First-principles data

LiPtBr₄ in P2₁/c; r²SCAN+rVV10; monolayer electron affinity: 5.46 eV; layer thickness z_max − z_min from atomic coordinates: 2.96 Å; repeat distance per layer in the bulk: 6.00 Å; closest atomic contact between neighboring layers: 3.72 Å
K₂Pt(OH)₆ in P-3; HSE06; computed bandgap in the monolayer limit: 5.04 eV
Sc₂CF₂ in P-3m1, H interstitial; DD-RSH-CAM; E(1-/1+) - E_VBM: 1.86 eV; E_CBM - E(1-/1+): 0.35 eV
wurtzite MgSe in P6₃mc, H interstitial; r²SCAN+rVV10 with HSE06 band edges; E(1-/1+) - E_VBM: 2.09 eV; E_CBM - E(1-/1+): 1.59 eV